Compound & Symmetry & Method & Bulk modulus B [GPa] \\
\hline
Se1 Ti1 & Pnma, orthorhombic & DFT (r2SCAN) & 108 \\
NbVSe4 & P2/m & r²SCAN+rVV10 & 37 \\
Ni1 O8 P2 Ti1 & R3, rhombohedral & r²SCAN+U & 143 \\
Al1 Ba2 O6 Sb1 & Fm-3m, cubic & DFT (r2SCAN) & 166 \\
Cl6 Cs2 Se1 & Fm-3m, cubic & r²SCAN+rVV10 & 16 \\
ordered BaTe₀.₅Se₀.₅ & R-3m, rhombohedral & r²SCAN+rVV10 & 36 \\
Ca1 Cu2 Mg1 & R-3m, rhombohedral & DFT (r2SCAN) & 44 \\
La4Ni2InB6 & R-3m & DFT (r2SCAN) & 88 \\
Fe1 Ge3 Pr1 & I4mm, tetragonal & DFT (r2SCAN) & 87 \\
ordered W₀.₇₅Mo₀.₂₅ & P2/m, monoclinic & DFT (r2SCAN) & 309 \\
Hf4CoAu & P4/mmm & DFT (r2SCAN) & 137 \\
O5 Ta2 & Cmcm, orthorhombic & DFT (r2SCAN) & 123 \\
Fe3 Mg1 O12 Sr4 & Im-3m, cubic & r²SCAN+U & 141 \\
Al1 Pd1 Zr1 & P-62m, hexagonal & DFT (r2SCAN) & 146 \\
C8 N8 Ni2 W1 & I4/mcm, tetragonal & DFT (r2SCAN) & 37 \\
Ag1 Co1 Se4 & P2/m, monoclinic & DFT (r2SCAN) & 49 \\